{"compound": "HfTiRu2", "space_group": "Fm-3m", "system": "(110) surface", "method": "DFT (r2SCAN)", "electron work function [eV]": 4.39}
{"compound": "C54 titanium disilicide", "system": "(001)-oriented surface", "method": "DFT (r2SCAN)", "electron work function [eV]": 3.61, "measured": "TiSi2 (Fddd): work function 3.95 eV"}
{"compound": "tetragonal TaTiN", "space_group": "P4/nmm, no. 129", "system": "double counting: following, bands: r2scan, kelvin: 600", "method": "r²SCAN+DMFT at 600 K", "percentage of magnetic-ion-derived states at the poorer edge of the DMFT gap Eg, reported as 0 if Eg is zero or set by a wide band [%]": 0.00}
{"compound": "orthorhombic NiFe₂B", "space_group": "Pnma, no. 62", "system": "(031)-oriented surface", "method": "DFT (r2SCAN)", "electron work function [eV]": 4.84}
{"compound": "orthorhombic GaMg₂PN₄", "space_group": "Pmn2₁, no. 31", "method": "r²SCAN+rVV10", "magnetization M [μB/atom]": 0.00}
{"compound": "SF6", "space_group": "C2/m", "system": "(11-1) surface", "method": "r²SCAN+rVV10", "surface energy per unit area [J m-2]": 0.10}
{"compound": "orthorhombic ZnPt₃Sm₄", "space_group": "Pmm2, no. 25", "method": "DFT (r2SCAN)", "formation enthalpy [eV atom⁻¹]": -1.08}
{"compound": "tetragonal Ga₂SiTe", "space_group": "I4̄2d, no. 122", "method": "DFT (r2SCAN)", "shear modulus [GPa]": 36, "elastic modulus (E) [GPa]": 89}
{"compound": "Ta3Al2Si4", "space_group": "C2", "system": "(110) surface", "method": "DFT (r2SCAN)", "surface energy per unit area [J m-2]": 2.18}
{"compound": "K2AgAs", "space_group": "Cmcm", "method": "hybrid DFT (HSE06)", "formation enthalpy [eV atom⁻¹]": -0.44}
{"compound": "YPaO4", "space_group": "I41/amd", "method": "hybrid DFT (HSE06)", "calculated Eg [eV]": 4.49}
{"compound": "orthorhombic GaFe₁₄Ti", "space_group": "Cmmm, no. 65", "method": "DFT (r2SCAN)", "shear modulus [GPa]": 74, "elastic modulus (E) [GPa]": 193}
{"compound": "rock-salt calcium oxide", "method": "derived from diffusion Monte Carlo on cohesion (with LDA's fixed nodes) and from the RPA on formation and cohesion (on r²SCAN's orbitals)", "cohesive energy missed by the RPA [eV atom⁻¹]": 0.25}
{"compound": "rhombohedral ordered K₁.₅Li₁.₅P", "space_group": "R3̄m, no. 166", "method": "DFT (r2SCAN)", "calculated Eg [eV]": 1.65}
{"compound": "orthorhombic Ag₄As₂O₅", "space_group": "Pnna, no. 52", "method": "derived from DFT (r²SCAN)", "r²SCAN bandgap before the G₀W₀ correction [eV]": 2.13}
{"compound": "alpha-V₃S", "system": "(110)-oriented surface", "method": "DFT (r2SCAN)", "surface energy per unit area [J m-2]": 1.75}
{"compound": "Ag3Zr2F14", "space_group": "C2/m", "method": "DFT (r2SCAN)", "formation enthalpy [eV atom⁻¹]": -2.75}
{"compound": "TlNbSe2", "space_group": "P-6m2", "method": "DFT (r2SCAN)", "magnetization M [μB/atom]": 0.00}
{"compound": "orthorhombic arsenic pentasulfide", "space_group": "Fdd2, no. 43", "method": "G0W0 with spin-orbit coupling", "calculated Eg [eV]": 3.47, "measured": "As2S5 (amorphous): optical gap 2.2 eV (optical absorption edge)"}
{"compound": "O3-ScNaO₂", "method": "revTPSS", "magnetization M [μB/atom]": 0.00}
{"compound": "tetragonal molybdenum iron boride", "space_group": "P4/mbm, no. 127", "method": "DFT (r2SCAN)", "bulk elastic modulus [GPa]": 288}
{"compound": "augelite (Al₂PO₇H₃)", "method": "DFT (r2SCAN)", "formation enthalpy [eV atom⁻¹]": -2.35}
{"compound": "cubic Ir₃Cr", "space_group": "Pm3̄m, no. 221", "method": "the RPA on formation and cohesion (on r²SCAN's orbitals)", "RPA cohesive energy [eV atom⁻¹]": 6.60, "RPA formation energy [eV atom⁻¹]": -0.259}
{"compound": "tetragonal Cu₄RbS₃", "space_group": "P4/mmm, no. 123", "system": "(001)-oriented surface", "method": "DFT (r2SCAN)", "electron work function [eV]": 1.33}